Simulation summary

## Zr₅W in C2/m
r2SCAN results
mean W-site bond distance (CN = 8): 2.863 angstrom

## ZrTi₂N₃ in P4/nmm
mBEEF results
formation energy: -1.8 eV per atom

## ordered Rb₀.₅K₁.₅O in P-4m2
PET-OMAD-S (machine-learned potential) results
Hill shear modulus: 9.81 GPa
polycrystalline Young's modulus (Hill): 26.63 GPa
elastic stiffness c11: 44.50 GPa
elastic stiffness c12: 34.60 GPa
elastic stiffness c13: 14.49 GPa
elastic stiffness c33: 63.65 GPa

## Nb2Ag in P4/nmm
r2SCAN results
calculated density: 9.132 g/cc
average nearest-neighbor distance ⟨dNN⟩: 2.832 angstrom
cell parameter a: 3.355 angstrom
c-axis lattice parameter: 9.488 angstrom
mean Ag-site bond distance (CN = 14): 3.031 angstrom

## CuAu-ordered Ga₀.₅Al₀.₅N, +3.38% [100]/[001] shear strain
HSE06 results
calculated minimum direct band gap: 4.107 eV

## LiNbFeSn in F-43m
PBEsol results
volume: 14 Å^3/atom

## γ-indium monoselenide in R3m
B1WC results
calculated E_gap: 1.1 eV
observed: band gap 1.25 eV (γ, single crystal, 298 K, PL peak energy, exfoliated multilayer flake about 20 nm thick, photoluminescence)

## MnAu₅ in P-62m
PBEsol results
average DOS within approximately ±0.2 eV of the Fermi level: 0.435 states/eV per atom
near-EF spin polarization: -30.87 %
Hill shear modulus: 34.85 GPa
polycrystalline Young's modulus (Hill): 97.39 GPa
elastic stiffness c11: 209.1 GPa
elastic stiffness c12: 147.2 GPa